Calculated properties

## amorphous InGaZnO4 generated with a cooling rate of 3 K/ps, O atom (neighbours Ga at 1.87 Å (which has 4 O), Zn at 1.89 Å (4 O), Zn at 1.94 Å (4 O); 2.39 Å from the defect) at interstitial H (charge 0; as H on metal; nearest metals Zn at 1.8 Å, Ga at 2.2 Å, Zn at 2.4 Å, Zn at 2.6 Å and Ga at 2.7 Å)
r2SCAN meta-GGA results
remark: a learned potential made the glass; this form is never the stable one in HSE06
one-third of the trace of the ¹⁷O hyperfine tensor: -28.3 MHz
smallest-magnitude principal value of the ¹⁷O hyperfine tensor: -4.0 MHz
intermediate-magnitude principal value of the ¹⁷O hyperfine tensor: -4.4 MHz
¹⁷O hyperfine tensor eigenvalue of greatest magnitude: -76.6 MHz

## gas-phase reaction SiH(OMe)3 → SiH(OMe)2 + OMe
ωB97M-V//PBE0-D3(BJ) results
remark: not checked against measurements
DH_298 (bond dissociation enthalpy): 507.7 kJ mol⁻¹
Gibbs free energy of reaction at 298 K and 1 bar: 455 kJ mol⁻¹
Gibbs free energy of reaction at 500 K and 1 bar: 417 kJ mol⁻¹
Gibbs free energy of reaction at 700 K and 1 bar: 380 kJ mol⁻¹